Calculations on Tl$_2$Se$_5$ (space group C2/m) with PBEsol yield a B$_0$ of 30 GPa. With MS0, we obtain for neutral boron at an interstitial site (B$_\text{i}$) in CoAl$_{11}$ (space group P-3m1) (48 atoms per supercell) (remark: doubtful) a total spin magnetic moment of the cell of 3.866 Bohr magnetons. With r2SCAN+D4, we obtain for monoclinic Ba2AuN2 (010) (space group No. 15) (4.3 Å thick film) a valence band maximum below the vacuum level of 1.7 eV. Calculations on a (010) slab of Mg$_6$InBi$_5$ (space group P-1) (thickness t = 13.1 Å) with PET-MAD-S 1.6 (machine-learned potential) yield a γ$_{surf}$ of 0.4 J m⁻².